[DFT-PBEsol] RhNbO4 [P2/c], (010) surface, 11.4 Å film: electron affinity = 5.71 eV
[rVV10] Bi2GaSbTe6 [Pm, #6], isolated sheet, 2 ML: cleavage energy = 0.47 J/m2
[rVV10] Mn2GeI6 [P-31m], neutral Mn-on-I antisite, 27-atom cell (remark: not the ground state): calculated widest gap near the Fermi level = 0.759 eV, calculated gap between filled and empty levels = 0.759 eV
[r2SCAN+rVV10] B2 CoGa [Pm-3m]: density of states within about 0.4 eV of the Fermi level = 0.573 states/eV per atom
[DFT-HSE06] AlPt4Sr2Zn3 [P-4m2, #115]: density of states within about 0.4 eV of the Fermi level = 0.287 states/eV per atom
[DFT (LDA)] Sn3TeSeS2 [P-1] (remark: doubtful: it includes the strain energy of another functional's geometry): formation energy = -0.40 eV/atom
[DFT-r2SCAN] O9Sc4Sr3 [R3, #146], substitutional lead on the scandium site (site 2 of 4), site fraction 1/8: substitution energy = 7.66 eV
[PET-OMat-S (machine-learned potential)] PrAuAl [Pnma], (010) surface, 4.5 Å film: surface energy = 1.03 J/m2
[PET-OMAD-S+D3(BJ) (machine-learned potential)] Ag3Cs3P2 [R-3m, #166], neutral cesium interstitial, pure-element reservoirs, 32-atom supercell: formation energy = 1.92 eV
[DFT-PBEsol] Ca2Ni [Pnma, #62]: formation energy = -0.11 eV/atom
[DFT-PBEsol] AlNNiO [P4/nmm, #129], (101) slab, 6.3 Å thick layer: calculated smallest direct gap = 0.432 eV
[PBEsol+DMFT] Fe8Hf2TaZr [P3m1, #156]: largest lasting moment of a d shell in the paramagnet = 0.938 μB, largest instantaneous moment of a d shell = 2.035 μB